Simulation summary

[DFT-LDA] wurtzite GaN with 8.33% Zn and 8.33% Ti on the cation sublattice, (0001) film, -2% biaxial strain, one Ga40Zn4Ti4N48 SQS (remark: not checked against measurements): clamped static relative permittivity perpendicular to the c axis = 10.24, static relative permittivity εr along c at constant strain = 12.12
[r2SCAN+rVV10] (001)-oriented o-ZrO2 (Pca2_1) between two shorted LaNiO3(001) electrodes terminated by LaO planes, 8 cation planes thick, cubic perovskite LaNiO3 strained to fit the film, abrupt single-domain model, polarization counted from cubic fluorite (remark: this method missed its lab check; the electrode is strained by up to 5.7%; an electrode reconstructed; includes any change in the interface's bonding): change in electron barrier height on polarisation reversal (pointing away from the electrode minus towards it) = 0.31 eV, Φn(P away from electrode) − Φn(P toward electrode), scaled to a thick film = 0.34 eV, λ_eff = 0.028 Å
[harmonic transition-state theory on optB88-vdW//rev-vdW-DF2] the reaction SiIOCH3* → SiOCH3* + I* on Si-terminated NbSi2(10-12) (remark: the same calculation in rev-vdW-DF2 missed its lab check on barriers): common logarithm of the rate constant of the back reaction in s⁻¹ per site, at 300 °C and unit coverages = 4.9
[r2SCAN + Boltzmann transport with electron-phonon scattering] tetragonal diplatinum silicide (remark: this method missed its lab check): phonon-limited electrical resistivity along a at 295 K = 4.60 μΩ·cm, ρph along the c axis at 295 K = 3.39 μΩ·cm, phonon-limited electrical resistivity at 295 K from the direction-averaged conductivity = 4.11 μΩ·cm, electron mean free path λ at 295 K, from the ρλ product and the phonon-limited resistivity = 31.0 nm
[HSE06 on r2SCAN+rVV10 geometries] rutile TiO2 with 1 Ti replaced by Si in a supercell of 8 formula units, epitaxial (110) film, +2% in-plane biaxial strain, C2 symmetry (remark: not checked against measurements; for one orientation of the dopants): theoretical energy band gap = 3.4 eV
[rev-vdW-DF2] amorphous SiO2 surface with 4.1 OH groups per nm², band of the Si-H stretch of SiH bonded to two Cl and O (one mode per cell) at the reacting site after the step O-H* + SiHCl3 → O-SiHCl2* + HCl, cell covering 1.5 square nanometres (remark: one small patch, and a learned potential made the glass; the product may have lower forms): average interatomic distance in the bonds that stretch = 1.473 Å
[LAK on r2SCAN geometries] Te-substituted 4H-SiC (P63mc, 2.08% of Si atoms replaced, dopant density 1.0×10²¹ cm⁻³), periodic supercell, dopant charge state q = 0, h site next to 4 C, undoped r2SCAN cell parameters, site point group 3m, SOC not included (remark: not checked against measurements; another form is close in energy, and other methods may prefer it; the conduction band edge is ill-defined): doping-induced shift of the lowest level of the split conduction band edge = -1.284 eV, unfolded spectral weight of the lowest component of the split conduction band minimum = 10 %, energy shift on doping of the second-lowest component of the split conduction band minimum = -0.061 eV, spectral weight of the second-lowest level formed by splitting of the conduction band edge Ec = 64 %, doping-induced conduction band edge shift ΔEc for the third split level from the bottom = 0.039 eV, spectral weight of the third-lowest level into which the conduction band edge splits = 18 %
[CCSD(T)//PBE0-D3(BJ)] the gas-phase reaction Si(CH3)3(N(C(CH3)(NCH3))(CH3)) → Si(CH3)3(NC(CH3)(NCH3)) + CH3 (remark: not checked against measurements; a species has a lower, rearranged form): 298 K enthalpy of reaction = 334.7 kJ/mol
[optB88-vdW//rev-vdW-DF2] reaction 3 IrCl(CO)3(g) + 13/6 Si3H8(g) → Ir3Si5(s) + 3/2 SiCl2(g) + 9 CO(g) + 26/3 H2(g) (remark: this method missed its lab check, putting depositions too far uphill): reaction energy (electronic) = -0.05 eV, reaction free energy ΔG(T = 200 °C, pi = 1 bar for each gas) = -8.67 eV, reaction free energy ΔG(T = 300 °C, pi = 1 bar for each gas) = -10.28 eV, reaction free energy ΔG(T = 400 °C, pi = 1 bar for each gas) = -11.89 eV
[one-shot HSE06 on r2SCAN+rVV10 orbitals and geometries] unsupported (010) nanosheet comprising 6 cationic layers of orthorhombic Pca21-HfO2, polarization along c, HF adsorbed on both sides, 1 per side per 26 Å² surface cell (remark: not checked against measurements; sensitive to the arrangement of H; the k-mesh can miss a band edge): ionisation energy I (mean of top and bottom faces) = 8.93 eV, mean electron affinity of the two faces = 2.81 eV, theoretical energy band gap (counting any surface states) = 6.1 eV
[r2SCAN+rVV10] wurtzite Al0.75Sc0.25N with 4.17% Mg on the cation sublattice and 4.17% O on the anion sublattice, no applied stress, one SQS realization with cell contents Al34Sc12Mg2N46O2: N effective coordination number = 3.8, mean bond distance of N to its bonded neighbours = 1.931 Å, O effective coordination number = 3.7, mean bond distance of O to its bonded neighbours = 1.959 Å
[PBEsol on HSE06 geometries] bixbyite In2O3 (Ia-3), F on O's site next to a vacancy of In, charge -1, spin 1/2, on the In site with 6 O at a mean 2.19 Å, about C1 symmetry, nucleus: In with 6 O at 2.13 to 2.26 Å, 4.76 Å from the atom with the most spin (remark: this charge is never the stable one): CQ(¹¹⁵In) = -88.2 MHz, integrated spin magnetization in the atom's Voronoi volume = 0.002 electrons